DFT results

* W4S4Te3Se in Cm: r2SCAN+D3(BJ) energy of mixing from WSSe and WSTe in the P-6m2 structure 1.544 meV/atom